First-principles data

| Crystal | System | Method | Remark | Marcus barrier for electron capture in charge state 0 [eV] | E<sub>b</sub> (Marcus), hole capture, q = -1 [eV] |
|---|---|---|---|---|---|
| c-elemental silicon | gallium–gallium defect pair (Ga<sub>Si</sub>–Ga<sub>Si</sub>), μ<sub>tot</sub>(q = 0) = 0 μB, μ<sub>tot</sub>(q = -1) = 1 μB | r2SCAN | such barriers missed their lab check, and real ones can be far lower | 0.15 | 0.01 |